## one added water molecule (whole or as two hydroxyls) in amorphous In-Ga-Zn oxide (In:Ga:Zn = 4:2:3), at a site beside a void where it rests at charge 0 as two hydroxyls, with O bonded to Zn at 1.93 Å, Ga at 1.96 Å, and O bonded to Ga at 1.92 Å, Zn at 1.97 Å, In at 2.44 Å
HISS results
remark: a learned potential made the glass; not checked against measurements, and a related check on crystals missed; one site in one model
energy as two hydroxyls less that as the whole molecule: -0.95 eV

## single interstitial Mo atom in a-HfSiO$_4$, defect charge +2, ensemble average over cells
r²SCAN results
remark: a learned potential made the glass
Bader charge of Mo (at the transition state of migration): 1.42 e
net spin moment (at the transition state of migration): 4 μB
distance from Mo to its nearest atom (at the transition state of migration): 2.06 Å
strain energy of the glass (at the transition state of migration): 2.42 eV

## CH$_3$NC(CH$_2$)N surface species on a RuAl(100) slab with aluminum termination
optB88-vdW//rev-vdW-DF2 results
remark: the same calculation in rev-vdW-DF2 missed its lab check
formation energy (against CH4(g), NH3(g) and H2(g)): 1.70 eV

## zirconium nitride (Fm$\bar{3}$m), bound C–vacancy pair, with the vacancy on the N site,, 6-fold Zr-coordinated C, relative to the defect-free host, chemical potentials of diamond and pure N
r²SCAN results
remark: not checked against measurements
solution energy (without zero-point energy): 1.39 eV

## H interstitial in 1:3:6 (In:Ga:Zn) amorphous In-Ga-Zn oxide, 154-atom supercell, sample 2
HSE06 + transition-state theory with r²SCAN prefactors results
remark: a learned potential made the glass; the activation energy is too high, to judge by measurements
log10 of the defect's diffusivity in cm²/s (at 100 °C, Fermi level at the conduction band minimum, with trapping at charge -1): -18.1
log10 of the defect's diffusivity in cm²/s (at 200 °C, Fermi level at the conduction band minimum, with trapping at charge -1): -14.4
log10 of the defect's diffusivity in cm²/s (at 300 °C, Fermi level at the conduction band minimum, with trapping at charge -1): -12.0
log10 of the defect's diffusivity in cm²/s (at 400 °C, Fermi level at the conduction band minimum, with trapping at charge -1): -10.3

## clean a-HfO$_2$, reaction Hf* + 4 Hhfac(g) → Hf vacancy holding 4 H + Hf(hfac)4(g) at a top Hf atom (originally bonded to 5 O), cell area 1.19 nm²
HSE06-D3(BJ)//r²SCAN+rVV10 results
remark: r2SCAN+rVV10 missed its lab check on which materials etch; one patch of a glass that a learned potential made
overall reaction energy per atom removed: -4.13 eV

## clean Si$_{0.25}$Ge$_{0.75}$(001)-(2×1) surface, reaction PH3(g) → PH2* + H* (dissociative adsorption) at the two atoms of one dimer (bare Si and bare Si), surface supercell of 2.51 nm²
RPBE//r²SCAN+rVV10 results
remark: r2SCAN+rVV10 missed its lab check on barriers; one random arrangement of the alloy
activation barrier (from the adsorbed state): 0.69 eV
transition-state energy (relative to the separated reactants): 0.03 eV
reverse barrier: 1.70 eV

## Si-O scission by F⁻ (aqueous, HSQ cluster model SiH$_2$(OSiH$_3$)-OSiH$_3$), associative pathway, 3 additional explicit waters, etchant concentration 1 mol/L
B3LYP-D4/C-PCM results
remark: this method missed its lab check; rough, as its top isn't a saddle
Gibbs energy rise at 25 °C (between the two points that set ωB97M-V's barrier): 112.0 kJ/mol

## amorphous In-Ga-Zn-O (In:Ga:Zn = 1:3:2), In atom (bonded to 5 O; 3.88 Å from the defect) at interstitial H (charge -1; as H on metal; nearest metals Ga at 1.5 Å, Zn at 2.5 Å, In at 2.5 Å, Ga at 3.0 Å and Zn at 3.4 Å)
r²SCAN results
remark: such values missed their lab check, which had only other elements; a learned potential made the glass; usually not the lowest form at this charge
quadrupole coupling C_Q of ¹¹⁵In: 400 MHz
field-gradient asymmetry η: 0.59

## gas-phase reaction TaF4Br → TaF4 + Br
a collision-limit estimate on ωB97M-V//PBE0-D3(BJ) results
remark: not checked against measurements
log10 of an upper bound on the high-pressure rate constant in s⁻¹ (200 °C): -19.6
log10 of an upper bound on the high-pressure rate constant in s⁻¹ (300 °C): -13.3
log10 of an upper bound on the high-pressure rate constant in s⁻¹ (400 °C): -8.8

## alpha-beryllium oxide, P$_{Be}$, defects of charge +3 at 1×10²⁰ cm⁻³, no scattering by free electrons or holes, mean over crystal directions
HSE06 (partly with r²SCAN force constants) + T-matrix and Boltzmann transport results
remark: the same calculation in r2SCAN missed its lab check on dopants that give free carriers; the defect's scattering is probably a little low; from a small supercell, whose images affect the defect strongly; the force constants are rough
lattice thermal conductivity at 300 K (free paths limited by boundaries to 20 nm): 37.6 W/(m K)
lattice thermal conductivity at 300 K (free paths limited by boundaries to 100 nm): 70.8 W/(m K)
lattice thermal conductivity at 300 K (free paths limited by boundaries to 1000 nm): 112 W/(m K)

## clean TiN(100), WF6 adsorbed on a full inhibitor layer of butanethiol (bound by BuSH → C4H9S* + ½ H2; 5.6 per nm²), less one molecule per cell,, at a gas pressure of 10 Pa, in a 1.78 nm² simulation cell
transition-state theory on r²SCAN+rVV10 results
remark: not checked against measurements; it binds more strongly between the inhibitors; the reference layer relaxed to a lower form; with estimated vibrations
log10 of the equilibrium fractional coverage by the intact molecule, ignoring reactions (400 °C): -7.9